Computed values

an O vacancy with added 2 F near the interface of amorphous Al2O3 on amorphous InGaZnO4, 5.1 Å into the amorphous Al2O3 from interface 1; HSE06 (remark: one site in one model; a nearby site is lower; a lower state of another sort isn't counted; a lower structure may be missing; not checked against measurements); interstitial-F binding energy (positive if bound) relative to 2 separate F_i 4.2 Å into amorphous Al2O3, Fermi energy at the a-InGaZnO4 VBM: 2.61 eV; E_bind (>0 if bound) with respect to 2 separate F_i at 4.2 Å inside a-Al2O3, EF at the a-InGaZnO4 mid-gap: 2.61 eV; binding energy, positive = bound, referenced to 2 separate F interstitial atoms 4.2 Å into the amorphous Al2O3, at EF = EC(a-InGaZnO4): 2.61 eV